Computed values

compound, space group, system, functional, remark, result, measured
Mn4SiGe3, R3, -, HSE, doubtful: it includes the strain energy of another functional's geometry, "energy of mixing ΔE_mix (reference states: MnSi and MnGe, both in space group P213) 54.50 meV atom⁻¹", -
Rb2CoO3, Cmce, "(001) surface, 13.0 Å film", GGA-PBEsol, not the ground state, valence band maximum below the vacuum level 3.01 eV, -
L21 HfNi2Al (110), -, 4.3 Å thick layer, HSE, -, calculated bandgap energy 0.00 eV, "bulk HfNi2Al (Heusler, Fm-3m): band gap = 0 eV (a metal, no gap)"
Hf7TiC8, P4/mmm, "B dopant on a C site (site 1 of 4), sublattice concentration 1/16", GGA-PBEsol, -, average DOS within approximately ±0.4 eV of the Fermi level 0.172 states/eV per atom, -
PdGeS2Se, C2/m, "Te dopant on a S site (2-fold site), sublattice concentration 1/12", rVV10, -, ΔE_sub 0.81 eV, -
MgZr2Au3, -, "slab model of the (101) surface, ~12 Å thick ({301} of the parent tetragonal lattice), outermost Au replaced by Cu", HSE, -, calculated bandgap energy 0.00 eV, -
NaSrCuF6, P312, -, r²SCAN, -, largest on-site spin moment 1.242 μB, -
SnSTe, R3m, "Ga dopant on a Sn site (3-fold site), sublattice concentration 1/8", AM05, doubtful: it includes the strain energy of another functional's geometry, ΔE_sub -0.08 eV, -
SiSbSe3, R-3, "isolated sheet, 2 monolayers", HSE06+D3, -, calculated Eg^dir 1.627 eV; harmonic mean of the directional hole effective masses 0.747 m_0, -
FeW3B4, Pc, -, MACE-MPA-0 (machine-learned potential), -, vt (polycrystal) 3.426 km s⁻¹; elastic Debye temperature θD 527.6 K, -
RbMgSb, P4/nmm, -, GGA-PBEsol, -, harmonic mean of the directional hole effective masses 0.478 m_0; isotropic shear modulus μ (Hill approximation) 13.92 GPa; Young's modulus E in the Hill approximation 34.59 GPa; C11 52.37 GPa; C12 7.74 GPa, -
SnGeSi5C3, Cm, -, PET-MAD-S 1.6 (machine-learned potential), -, bulk modulus 128 GPa, -
MoMn2Ga, Fm-3m, -, GGA-PBEsol, -, C12 201.5 GPa; C44 130.7 GPa; largest on-site spin moment 0.623 μB; isotropic Poisson ratio (VRH) 0.318; polycrystalline longitudinal elastic wave velocity vl 6.508 km s⁻¹; vt (polycrystal) 3.362 km s⁻¹, -
Ni7Li5, Pmm2, -, WC, -, net magnetization 0.18 Bohr magnetons per atom, -
MgVO3, Cmcm, -, r²SCAN, -, ΔHf -2.86 eV per atom, -
Pt3Al, P4/mbm, "Ag substituting for Al, 1 in 8", r²SCAN, doubtful, ΔE_sub 3.43 eV, -
TiMnRh2, P4/mmm, "neutral Ti vacancy, 32-atom simulation cell, with respect to the elemental phases", GGA-PBEsol, -, formation energy 3.21 eV, -
SrMgAl3, I-4m2, "neutral Al vacancy (4-fold site), 45-atom simulation cell, with respect to the elemental phases", MACE-MPA-0 (machine-learned potential), -, formation energy 1.70 eV, -
Mg2PdAu3Zn10, Cm, -, PET-MAD-S 1.6 (machine-learned potential), -, "isotropic shear modulus μ (Hill approximation) 31.02 GPa; Young's modulus E in the Hill approximation 82.68 GPa; ω_max(Γ) of the simulation cell 308.9 cm-1; energy of mixing ΔE_mix (reference states: MgPd2Zn5 and MgAu2Zn5, both in space group Immm) -0.157 meV atom⁻¹; isotropic Poisson ratio (VRH) 0.333; polycrystalline longitudinal elastic wave velocity vl 3.674 km s⁻¹", -
CoPtCu (100), I4mm, 4.0 Å thick layer, GGA-PBEsol, -, surface energy γ 2.30 J/m2, -
CaMg5P4, P-3m1, -, PET-MAD-S 1.6+D3(BJ) (machine-learned potential), -, volume per atom 20.0 A^3/atom, -
ZrVMoGe2, Pmc21, -, r²SCAN, -, ρ 7.858 g/cc; mean nearest-neighbour distance 2.560 angstrom; cell parameter a 3.603 angstrom; b-axis length 6.662 angstrom; c-axis length 6.750 angstrom; mean nearest-neighbour (NN) distance of vanadium for a coordination number of 6 2.626 angstrom, -
Cd5ZnS2Se4 (10-10), P31m, 18.9 Å thick layer, GGA-PBEsol, -, surface energy γ 0.35 J/m2, -
Ir3Ni (100), I4/mmm, 7.5 Å thick layer, HSE, doubtful: it includes the strain energy of another functional's geometry, surface energy γ 3.14 J/m2, -
Mg2HfO4 (100), C2/m, 5.3 Å thick layer, r2SCAN+rVV10, -, EA 1.79 eV, -
scheelite-type CsTcO4 (001), I41/a, 7.0 Å thick layer, r²SCAN, -, mean nearest-neighbour distance 1.936 angstrom; z_max − z_min of the slab's atomic positions 5.178 angstrom; separation of the closest pair of atoms 1.705 angstrom, -
MgCd3Hg4Te8, Pm, "Pb dopant on a Hg site (site 1 of 4), sublattice concentration 1/8", PET-MAD-S 1.6 (machine-learned potential), -, ΔE_sub 0.03 eV, -
Nb8Rh, I4/mmm, -, r2SCAN+rVV10, -, ΔHf -0.16 eV per atom, -
WAg (010), Cmme, 8.9 Å thick layer, HSE, doubtful: it includes the strain energy of another functional's geometry, surface energy γ 1.82 J/m2, -
SnTiNb2S8, C2, "isolated sheet, 2 monolayers", r2SCAN+D3(BJ), "doubtful: the cells may differ in a second way, such as a distortion that only some of them made, so their differences needn't come from the stated change", mean nearest-neighbour distance 2.430 angstrom, -
Nb5Ru3 (110), P4/mmm, 6.7 Å thick layer, r²SCAN, -, mean nearest-neighbour distance 2.663 angstrom; z_max − z_min of the slab's atomic positions 4.651 angstrom; separation of the closest pair of atoms 2.570 angstrom, -
TaMo2C2, C2/m, -, r²SCAN, -, volume per atom 12.0 A^3/atom, -